Task: estimate the r2SCAN+rVV10 result for acetic acid adsorbed on fluorinated monoclinic ZrO2(001), with 7.5 bridging F per nm² (coverage 0.93 per nm², intact).
Answer: shortest O_ads–Zr_surf bond distance 2.22 Å, shortest hydrogen bond (O-H···O), adsorbate H to acceptor 1.50 Å, largest Δd(O-H) on adsorption 0.067 Å, largest Δd(C-O) on adsorption -0.065 Å and largest-magnitude change in C-C bond length on adsorption (signed) -0.009 Å